aqueous-phase transformation of the distorted octahedral complex [MoO$_{2}$F(OH)(H$_{2}$O)$_{2}$] into the trigonal bipyramidal complex [MoO$_{2}$F(OH)(H$_{2}$O)] (both singlets), water in the balanced reaction taken as liquid by r2SCAN-D4/SMD//B3LYP-D4 with no outer waters (remark: not checked against measurements) -> standard Gibbs energy change at 25 °C 10.7 kJ/mol
H-terminated 4H-SiC(0001) with bilayer steps, band of the C-H stretch of CH bonded to three Si (one mode per cell) at the reacting site before the step H* + H* → H2(g) (at an atom of a step's edge and the lower terrace's nearest (C-H and Si-H); with very narrow terraces), simulation cell of 2.6 nm² by rev-vdW-DF2 -> mean length of the stretching bonds 1.109 Å
tetragonal (P42/nmc) Hf$_{0.5}$Zr$_{0.5}$O$_{2}$ co-doped with 12.5 at.% Sc and 12.5 at.% Ta (cation basis), 0 GPa, Hf$_{12}$Zr$_{12}$Sc$_{4}$Ta$_{4}$O$_{64}$ quasirandom supercell, single configuration by HSE06 on r2SCAN+rVV10 geometries (remark: not checked against measurements) -> computed band gap (counting any defect levels) 5.55 eV
reaction TaCl$_{5}$(OH$_{2}$)(g) → TaCl$_{5}$(g) + H$_{2}$O(g) by r2SCAN-D4//ωB97X-D3(BJ) (remark: not checked against measurements) -> bond dissociation energy at 0 K 0.72 eV
amorphous Ga$_{2}$O$_{3}$ (a-Ga$_{2}$O$_{3}$), O atom (neighbours Ga at 1.87 Å (which has 4 O), Ga at 1.91 Å (4 O), Ga at 1.94 Å (4 O); 2.06 Å from the defect) at an O vacancy (charge +2; the missing O was bonded to 3 Ga; nearest metals Ga at 1.9 Å, Ga at 2.0 Å, Ga at 2.1 Å, Ga at 2.7 Å and Ga at 2.9 Å) by HSE06 ΔSCF on r2SCAN geometries (remark: not checked against measurements; a learned potential made the glass; without the cell's charged background, about 0.2 eV higher per unit of positive charge) -> core-level O 1s binding-energy shift (relative to its element's mean in the defect-free film) 0.83 eV
tetragonal (P42/nmc) HfO$_{2}$ with Si on 6.25% of the cation sites, the dopants occupying adjacent cation planes in turn, normal to the c axis of the polar phase, unstrained Hf$_{30}$Si$_{2}$O$_{64}$ supercell by r2SCAN+rVV10 (remark: not checked against measurements; the tetragonal cell is distorted, and is tetragonal only on average) -> shortest edge of the pseudocubic cell 5.020 Å, middle edge of the pseudocubic cell 5.045 Å, longest edge of the pseudocubic cell 5.191 Å
freestanding (-101)-oriented monoclinic ZrO$_{2}$ (P21/c) thin film with a thickness of 8 cation layers, NH$_{3}$ coverage of 3 per 35 Å² on each side by r2SCAN+rVV10 (remark: not checked against measurements; some molecules are loosely bound and turn easily; sensitive to the arrangement of H) -> effective coordination number in cation layer 1 (counted from the face with the higher vacuum level) 6.2, effective coordination number in cation layer 2 (counted from the face with the higher vacuum level) 6.8, effective coordination number in cation layer 3 (counted from the face with the higher vacuum level) 6.7, effective coordination number in cation layer 4 (counted from the face with the higher vacuum level) 6.7, effective coordination number in cation layer 5 (counted from the face with the higher vacuum level) 6.7, effective coordination number in cation layer 6 (counted from the face with the higher vacuum level) 6.7
the gas-phase protolysis Ir(CH2CHCH2)(CO)3 + HCOOH → Ir(HCOO)(CO)3 + CH3CHCH2 by CCSD(T)//ωB97X-D3(BJ) (remark: the same calculation in ωB97M-V missed its lab check on transition metals' reaction enthalpies) -> reaction enthalpy at 298 K -7.8 kJ/mol
fluorine substituting for oxygen in amorphous gallium zinc oxide with Ga:Zn = 1:2, O site, originally CN = 3 with r(O–Ga) = 1.83, 1.85 Å and r(O–Zn) = 1.99 Å by hybrid DFT (HSE06) (remark: a learned potential made the glass; not checked against measurements; one site in one model) -> transition level below conduction band (+1/-1) -0.46 eV
gaseous Zn(OH)(dmap), name: (1-dimethylamino-2-propoxo)(hydroxo)zinc by B2GP-PLYP-D3(BJ)//ωB97X-D3(BJ) (remark: not checked against measurements; the ion is at best metastable; a dipole-bound anion wouldn't show in this basis) -> adiabatic electron affinity -0.23 eV
the aqueous cleavage of the Ge-Ge bond of Ge(GeH3)2(OH)-GeH3 (a cluster model of germanium) by water, 3 further explicit waters, in pure water, direct path with no adduct by LC-ωPBE-D3(BJ)/SMD//B3LYP-D4 (remark: this method missed its lab check; no saddle was found, so a constrained structure stands in for it) -> Gibbs energy of the first transition state relative to the separated reactants (Ge-O forms and Ge-Ge breaks, 25 °C) 160.1 kJ/mol
Ni segregated to the Σ11 (113)[1-10] symmetric tilt GB in face-centred cubic Rh, replacing Rh, 2.78 solute atoms per nm² by DFT (r2SCAN) -> shortest Ni-Rh distance 2.49 Å, Bader charge of the Ni solute 0.25 e, expansion normal to the boundary, relative to the clean one -0.05 Å
the gas-phase ligand exchange Ir(MeCp)(chd) + Al(CH3)3 → Ir(CH3)(chd) + Al(MeCp)(CH3)2, chd: 1,3-cyclohexadiene by PBE0-D3(BJ)//ωB97X-D3(BJ) (remark: not checked against measurements) -> reaction enthalpy at 298 K 175.3 kJ/mol
C [Fd-3m], interstitial W, neutral by HSE06 (partly with r2SCAN force constants) + T-matrix and Boltzmann transport (remark: the same calculation in r2SCAN missed its lab check; rough, as it's largely extrapolated to long waves; from a small supercell, whose images affect the defect strongly) -> lattice thermal conductivity at 300 K (1e21 defects/cm³) 78.2 W/(m K)
amorphous In-Ga-Zn oxide (In:Ga:Zn = 4:1:1), In atom (bonded to 5 O at 2.08 to 2.25 Å), defect-free, quenched sample 1 by DFT (r2SCAN) (remark: such values missed their lab check, which had only other elements; a learned potential made the glass; the sign means little, as η is near 1) -> quadrupole coupling C_Q of ¹¹⁵In -87 MHz, field-gradient asymmetry η 0.99
wurtzite cadmium sulphide [P6$_{3}$mc], interstitial copper atom (Cu$_{i}$) by r2SCAN+rVV10 -> Bader charge of the Cu atom (defect charge +1) 0.44 e
low-density amorphous InGaZnO$_{4}$ (5.24 g/cm³), O atom (bonded to 1 In, 1 Ga and 1 Zn; 2.79 Å from the defect) at an O vacancy holding one H (charge +1; as H on metal; the missing O was bonded to 2 Ga and 2 Zn; nearest metals Ga at 1.8 Å, Ga at 1.9 Å, Zn at 2.6 Å, Zn at 3.3 Å and Zn at 3.6 Å) by DFT (r2SCAN) (remark: such values missed their lab check; a learned potential made the glass) -> quadrupole coupling C_Q of ¹⁷O -5.38 MHz, field-gradient asymmetry η 0.83
NH$_{2}$⁻ + GeF$_{2}$ fragmentation channel of gas-phase GeF$_{2}$(NH$_{2}$)⁻ by ωB97M-V//ωB97X-D3(BJ) (remark: not checked against measurements) -> dissociation energy at 0 K 3.46 eV
amorphous 2:1:1 indium-gallium-zinc oxide, Zn atom (bonded to 4 O; 3.26 Å from the defect) at interstitial H (charge -1; as a hydroxyl; nearest metals In at 2.6 Å, Zn at 2.6 Å, In at 2.6 Å, In at 2.6 Å and Zn at 2.7 Å) by DFT (r2SCAN) (remark: not checked against measurements; a learned potential made the glass; it may ionize in a larger cell; metals trap two of the electrons, and in HSE06 such forms are almost never as stable as charge +1; without the cell's charged background, about 0.2 eV higher per unit of positive charge; with the core hole its sign may differ) -> initial-state Zn 1s binding-energy shift (relative to its element's mean in the defect-free film) 0.07 eV, initial-state Zn 1s binding-energy shift (relative to the same atom without the defect) -0.03 eV
gas-phase reaction Mg(OiPr)2 → Mg(OiPr) + OiPr by a collision-limit estimate on CCSD(T)//PBE0-D3(BJ) (remark: not checked against measurements) -> log10 of an upper bound on the high-pressure rate constant in s⁻¹ (200 °C) -26.2, log10 of an upper bound on the high-pressure rate constant in s⁻¹ (300 °C) -18.3, log10 of an upper bound on the high-pressure rate constant in s⁻¹ (400 °C) -12.8
an O vacancy in amorphous In-Zn oxide (In:Zn = 1:3), Fermi level at the conduction band minimum, against ½O2 by DD-PBE0 (remark: a learned potential made the glass; not checked against measurements; some of its traps are shallow in r2SCAN, and may ionise in a larger cell) -> standard deviation over sites of the formation energy (charge 0) 0.34 eV
wurtzite beryllium oxide [P6$_{3}$mc], substitutional boron on the beryllium site (B$_{Be}$), q = +1, n$_{def}$ = 1 × 10²⁰ cm⁻³, no scattering by free carriers by r2SCAN + T-matrix and Boltzmann transport (remark: this method missed its lab check on dopants that give free carriers; the defect's scattering is probably a little low) -> mean phonon-defect scattering rate (3 THz) 0.035 ns⁻¹, mean phonon-defect scattering rate (4 THz) 0.15 ns⁻¹, mean phonon-defect scattering rate (6 THz) 1.2 ns⁻¹, mean phonon-defect scattering rate (8 THz) 5.3 ns⁻¹, mean phonon-defect scattering rate (12 THz) 42 ns⁻¹, mean phonon-defect scattering rate (16 THz) 100 ns⁻¹
hexagonal hafnium rhenium silicide HfReSi [P-62m], geometry optimized at the r²SCAN level by r2SCAN with spin–orbit coupling + Boltzmann transport with a constant mean free path (remark: the same calculation in r2SCAN missed its lab check; so anisotropic that a polycrystal's value can lie far from the mean) -> apparent carrier density from the size of the mean Hall coefficient at 295 K 0.451 ×10²² cm⁻³, Hall mobility at 295 K per nm of mean free path 3.78 cm²/(V s)
monoclinic hafnia, substitutional silicon on the hafnium site (Si$_{Hf}$), total magnetization (μB): 1 for q = -1, 0 for q = -2 by hybrid DFT (HSE06) -> mass-weighted displacement ΔQ between the charge states (-1/-2) 1.96 amu^½ Å, largest displacement of an atom between the charge states (-1/-2) 0.13 Å
clean AlN(10-10), C atom (in C4H13N2Si; bonded to 3 H and N; one of 4 alike) of reacted SiH(NMe2)3 (split into C4H13N2Si (on Al and N) and C2H6N (on Al)), coverage = 1.08/nm2 by r2SCAN on r2SCAN+rVV10 geometries (remark: other products may be lower) -> Bader charge of C (ground state) 0.42 e, Bader charge of C (with the core hole, counting its charge) -0.75 e, adsorbate's gain of Bader electrons with the core hole (which overstates the charge transfer) 0.16, range of the initial-state C 1s shifts over the like atoms (highest less lowest) 0.74 eV
t-HfO$_{2}$:Ga (P42/nmc) with 18.8% Ga on the cation sublattice and 4.69% charge-compensating V_O on the O sublattice, 0 GPa, Hf$_{26}$Ga$_{6}$O$_{61}$ quasirandom supercell, single configuration by r2SCAN+rVV10 (remark: not checked against measurements; the tetragonal cell is distorted, and is tetragonal only on average) -> Hill bulk modulus 198 GPa, Hill shear modulus 76 GPa
alpha-quartz silica, substitutional iridium on the silicon site (Ir$_{Si}$), charge +2, spin 1/2, about C2 symmetry, nucleus: Ir with 4 O at 1.77 to 1.80 Å, part of the defect and with the most spin by hybrid DFT (HSE06) (remark: transition-metal guests' couplings missed their lab check; much of the isotropic part may be the PAW potential's error; the PAW potential made test molecules' isotropic parts too large; the orbital term is left out, and may be large; the isotropic part lacks core polarization; in a test radical the isotropic part was over 25% off the all-electron value) -> principal ¹⁹³Ir hyperfine value (smallest in size) -71.4 MHz, principal ¹⁹³Ir hyperfine value (middle in size) -93.2 MHz, principal ¹⁹³Ir hyperfine value (largest in size) -131 MHz
AlH3 adsorbed on Cu(111) by rev-vdW-DF2 (remark: this method missed its lab check on binding energies; some starts fell apart, so it may be short-lived) -> harmonic free energy of adsorption at 10 Pa (200 °C) -0.59 eV, harmonic free energy of adsorption at 10 Pa (300 °C) -0.36 eV, harmonic free energy of adsorption at 10 Pa (400 °C) -0.12 eV
gas-phase electron-impact dissociative ionization e + CF$_{2}$BrI → CFBrI⁺ + F + 2e by r2SCAN-D4//ωB97X-D3(BJ) -> thermochemical threshold energy at 0 K 12.49 eV
H/Si(100)-(2×1) (1 H per dimer atom, then H → Cl at 6.8 nm⁻²), recoil ejection of SiCl from the surface, SiCl with 3 Si-Si bonds to the surface given a translational kick straight out along the normal, its Si starting 1.94 Å under the highest atom, in a 1.18 nm² cell at 0 K by r2SCAN molecular dynamics (remark: this method missed its lab check on differences between elements' cohesive energies; the threshold for a recoil of one of its atoms alone could be quite different) -> threshold recoil energy 9.29 eV, ratio of the threshold recoil energy to the frozen-atom removal energy 1.49
amorphous In-Ga-Zn oxide (In:Ga:Zn = 10:1:1), O atom (bonded to 3 In and 1 Ga at 1.85 to 2.42 Å), defect-free, quenched sample 4 by HSE06 on r2SCAN geometries (remark: such values missed their lab check; a learned potential made the glass) -> quadrupole coupling C_Q of ¹⁷O -2.45 MHz
ion-pair production in the gas phase (e + NbO(NH$_{2}$) → Nb(NH$_{2}$)⁺ + O⁻ + e) by CCSD(T)//ωB97X-D3(BJ) (remark: not checked against measurements; some of this molecule's thresholds have a large triples correction) -> thermochemical threshold energy at 0 K 12.69 eV